First-principles data

With DFT (r2SCAN), we obtain for Ti5Te (space group C2/m, no. 12) an avg. NN distance at the Ti site (10 neighbors) of 2.889 Å.